Simulation summary

* HfTiZr2N4 in Pmm2, 1 + 1 superlattice: PBEsol DOS near EF (about ±0.4 eV) 0.290 states/eV per atom
* PdAuSn4Bi4 in P222_1, superlattice period 2 + 2: PW91 DOS near EF (about ±0.4 eV) 0.475 states/eV per atom
* Mn6ZnHgCN in P4mm, superlattice period 1 + 1: LDA DOS near EF (about ±0.4 eV) 0.998 states/eV per atom, spin polarization ratio near the Fermi energy -11.33 %, largest atomic spin magnetic moment 2.581 Bohr magnetons
* AgAuCuIn in Pmm2, superlattice period 2 + 2: r2SCAN DOS near EF (about ±0.4 eV) 0.270 states/eV per atom